DFT results

According to r²SCAN, the (100) surface of Ir3Zn (space group I4/mmm) (5.7 Å film) has a work function φ of 5.3 eV.

According to PBEsol, the (110) facet of Zr4FeGa (space group P4/mcc, tetragonal) (13.7 Å film) has a DOS within ~0.2 eV of EF of 1.109 states/eV per atom.

According to HISS, GeSi2 (space group I41/amd, tetragonal) has a theoretical minimum direct band gap of 1.333 eV.

At the HSE06 level, HfMoO4 (space group Cmmm) shows a largest local spin magnetic moment μ_spin of 1.823 μ_B.

At the r²SCAN+D3(BJ) level, germanium at the phosphorus position (GeP) in PH4I (space group P4/nmm, tetragonal) (1 in 8) shows a unit-cell parameter a of 6.264 angstrom, a c of 4.713 angstrom, a ⟨d⟩ from the doped site to its 4 NNs of 1.527 angstrom and a ΔV/V (per-atom volumes) of 2.124 %.

According to HSE06, Ti4MoRh11 (space group Amm2, orthorhombic) (close pair) (remark: doubtful: it includes the strain energy of another functional's geometry) has a pair interaction energy (negative = attractive) of 0.141 eV.

According to LDA, a neutral aluminum-on-copper antisite defect (AlCu) (13-fold site) in IrAgCu2Al4 (space group P3m1, trigonal) (32-atom cell) has a DOS within ~0.4 eV of EF of 0.242 states/eV per atom.

According to MACE-MPA-0 (machine-learned potential), the (010) facet of Cd3SSe2 (space group Cc, monoclinic) (12.7 Å film) has a surface energy γ of 0.3 J m-2.

According to RS-DDH, a neutral selenium-on-sulfur antisite defect (SeS) in In3Se2S (space group C2/m, monoclinic) (36-atom cell) has a theoretical widest band gap in the vicinity of the Fermi level of 1.661 eV and a theoretical energy gap between occupied and unoccupied states of 1.661 eV.

According to PBEsol, the (101) facet of Ti5Mn4Fe (space group P4/mmm, tetragonal) (5.8 Å film) (remark: doubtful) has a theoretical Eg of 0.0 eV.

According to r²SCAN, the (11-20) facet of SrGeTeO6 (space group P312, trigonal) (5.1 Å film) has a CBM depth below vacuum of 3.6 eV.

At the HSE06 level, Os3Pd4 (space group C2/m) shows a V/N of 14 Å³/atom.

According to MS1, Ag substituting for Ni in NiAl3 (space group Pnma) (1 in 8) (remark: doubtful: it includes the strain energy of another functional's geometry) has an energy of substitution of 1.8 eV.

At the r²SCAN+rVV10 level, CaTlBr3 (space group P21/m, monoclinic) shows a direction-averaged hole mass mh (harmonic mean) of 0.971 m_0.

At the HISS level, the (10-10) facet of Ca3MnGa3Ge2 (space group P-62m, hexagonal) (6.0 Å film) shows a work function φ of 3.3 eV.

At the LDA level, germanium at the tin position (Ge_Sn) in TiV5Sn2 (space group P-4m2, tetragonal) (1 in 8) shows a DOS within ~0.4 eV of EF of 1.420 states/eV per atom.